{"compound": "Cs6H3IBr2", "space_group": "C2/m, monoclinic", "method": "r²SCAN+rVV10 shifted to the HSE06 gap", "refractive index at 589 nm for light polarized along b": 1.70, "n(589 nm) at 47° from the a axis": 1.71, "refractive index at 33° from [001] at a wavelength of 589 nm": 1.72}
{"compound": "LiTlPbCl4", "space_group": "P2_1/m, monoclinic", "method": "r²SCAN+rVV10", "Bader volume averaged over Li sites [Å3]": 3.3, "Bader volume averaged over Tl sites [Å3]": 31.6, "Bader volume averaged over Pb sites [Å3]": 23.4, "Bader volume averaged over Cl sites [Å3]": 31.3}
{"compound": "RbAgHCl3", "space_group": "C2/m, monoclinic", "method": "r²SCAN+rVV10", "electric field gradient Vzz at H [×10²¹ V/m²]": 2.03, "EFG asymmetry parameter η at the H site": 0.04, "modulus of the hydrogen nuclear quadrupole coupling e²Qq/h [MHz]": 0.141, "highest NQR transition frequency for H [MHz]": 0.107}
{"compound": "YRhAl5", "space_group": "P4/mmm, tetragonal", "method": "r2SCAN meta-GGA", "CIELAB lightness": 78, "CIELAB red-green coordinate a*": 1, "colour coordinate b*": 3, "CIELAB chroma C*": 3}
{"compound": "Co4Ni5", "space_group": "I4/m, tetragonal", "method": "r²SCAN + SOC", "orbital moment of Co for c-axis magnetisation [Bohr magnetons]": 0.070, "cobalt orbital moment m_orb for S ∥ a [Bohr magnetons]": 0.069}
{"compound": "Ba4Ag", "space_group": "P4/nbm, tetragonal", "method": "r2SCAN meta-GGA", "number of 5p electrons per barium atom in filled states": 6.0, "EF-referenced center of mass of the occupied Ba 5p partial DOS [eV]": -14.79, "number of 4d electrons per silver atom in filled states": 9.9, "EF-referenced center of mass of the occupied Ag 4d partial DOS [eV]": -4.94}
{"compound": "CrB-type ThPt", "method": "r2SCAN meta-GGA", "number of 6d electrons per thorium atom in filled states": 2.7, "EF-referenced center of mass of the occupied Th 6d partial DOS [eV]": -2.92, "number of 5f electrons per thorium atom in filled states": 0.5, "EF-referenced center of mass of the occupied Th 5f partial DOS [eV]": -2.55, "number of 5d electrons per platinum atom in filled states": 8.8, "EF-referenced center of mass of the occupied Pt 5d partial DOS [eV]": -4.03}
{"compound": "La2BiO2", "space_group": "I4/mmm", "method": "r2SCAN meta-GGA", "average Bader charge of La [e]": 1.96, "average Bader charge of Bi [e]": -1.21, "average Bader charge of O [e]": -1.36}
{"compound": "BaAsN", "space_group": "C2/m, monoclinic", "method": "r²SCAN+rVV10", "minimum N–N interatomic distance [Å]": 1.16, "minimum As–As interatomic distance [Å]": 2.58, "shortest Ba–N bond length [Å]": 2.82}
{"compound": "C20H17ClN2O4", "space_group": "P1", "method": "r²SCAN+rVV10", "second-order elastic constant C24 [GPa]": 2.9, "second-order elastic constant C25 [GPa]": -0.4, "second-order elastic constant C26 [GPa]": 3.2, "second-order elastic constant C34 [GPa]": 2.4, "second-order elastic constant C35 [GPa]": -1.1, "second-order elastic constant C36 [GPa]": 4.0}
{"compound": "Ca6In5Ga", "space_group": "Cmmm", "method": "r2SCAN meta-GGA", "remark": "metallic, and in good metals electrons carry most of the heat", "bulk-to-shear modulus ratio": 1.63, "compressional wave velocity [km/s]": 3.98, "transverse wave speed cT [km/s]": 2.32, "average sound velocity [km/s]": 2.57, "Debye temperature θD [K]": 253, "minimal lattice thermal conductivity (k_min) [W/mK]": 0.52}
{"compound": "Sc4Nb2Sn3N3", "space_group": "C2/c, monoclinic", "method": "r2SCAN meta-GGA", "Bader volume averaged over Sc sites [Å3]": 10.3, "Bader volume averaged over Nb sites [Å3]": 15.8, "Bader volume averaged over Sn sites [Å3]": 28.1, "Bader volume averaged over N sites [Å3]": 13.0}
{"compound": "Ba2PuO3N", "space_group": "Immm", "method": "r²SCAN shifted to the HSE06 gap", "static refractive index n(0)": 2.21, "ε∞": 4.89, "589 nm refractive index": 2.30, "birefringence in the long-wavelength limit": 0.427, "Δn(589 nm)": 0.511, "Abbe number Vd": 17}
{"compound": "AgCoF3", "space_group": "C2/m, monoclinic", "method": "r²SCAN+U", "b-axis hole mass mh,b [mₑ]": 1.7, "effective mass of holes in the c direction [mₑ]": 4.0}
{"compound": "paraelectric SbSI", "space_group": "Pnma, orthorhombic", "method": "r2SCAN meta-GGA", "non-SOC r2SCAN band gap [eV]": 1.90, "experiment": "optical gap 1.95 eV (paraelectric, 300 K, optical absorption edge)"}
{"compound": "clinopyroxene MgGeO3", "method": "r2SCAN meta-GGA", "hydrostatic pressure coefficient of the energy gap [meV/GPa]": 26.0, "calculated bandgap volume deformation potential αV [eV]": -3.23, "calculated dE_g^dir/d ln V [eV]": -3.27, "bulk modulus [GPa]": 124, "experiment": "bulk modulus 127 GPa (high-clinoenstatite, powder, 298 K, Birch-Murnaghan fit with K' fixed at 4, high-pressure XRD)"}